DFT results

1. MoOCl4* → MoCl4* + O* on Mo(110) precovered with 10.7 H/nm², 1.12 nm² cell: harmonic transition-state theory on rev-vdW-DF2 (remark: this method missed its lab check on clean surfaces' barriers; the layer rearranges into a higher form than its reference, and a lower one may exist; no saddle, as the path falls straight to the products; may be too fast, as any rise to the separated fragments isn't counted) log₁₀ of the reaction probability per gas-surface collision at 300 °C, without blocking by the layer 0.0
2. SiCl2I2* decomposition to SiCl2I* + I* on the Si termination of C49-TiSi2(021) in the a < c < b cell setting: harmonic transition-state theory on RPBE//rev-vdW-DF2 log10 of the reaction probability per gas-surface collision at 300 °C -8.5
3. decomposition of surface-bound N2H4 to surface-bound NH2NH and H on Ir(111) with 7.8 coadsorbed NH per nm², 1.03 nm² cell: harmonic transition-state theory on rev-vdW-DF2 (remark: this method missed its lab check on clean surfaces' barriers; any barrier to entering the layer is left out) log₁₀ of the reaction probability per gas-surface collision at 300 °C, without blocking by the layer -4.0
4. reaction Ru(C6H6)(chd)* → Ru(cyclo[CCHCHCHCHCH])(chd)* + H* on Ru(0001) precovered with 1.3 C6H6 per nm², 1.59 nm² cell, chd: 1,3-cyclohexadiene: harmonic transition-state theory on r2SCAN+rVV10//rev-vdW-DF2 (remark: the same calculation in rev-vdW-DF2 missed its lab check on clean surfaces' barriers; the barrier may be too high, as the path starts above the reactants' lowest state; any barrier to entering the layer is left out) log₁₀ of the reaction probability per gas-surface collision at 300 °C, without blocking by the layer 0.0